Calculated properties

manganous fluoride (MnF2) [#141] by r2SCAN+U => modulus of rigidity 13 GPa, modulus of elasticity 37 GPa [experiment: MnF2 (rutile, P42/mnm): shear modulus = 29.99 GPa (293 K, Hill average of single-crystal constants, pulse ultrasonic)]